Calculated properties

N occupying the oxygen site in underdense a-InGaZnO4 (ρ = 4.75 g cm⁻³), O site with d(O–Ga) = 1.81 Å and d(O–In) = 2.05, 2.21 Å in the defect-free cell by HSE06 (remark: a learned potential made the glass; not checked against measurements, and a related check on crystals missed; the RPA puts such levels lower in energy; one site in one model; may include the glass's own relaxation) => trap depth E_c − E_t (+/-) 1.24 eV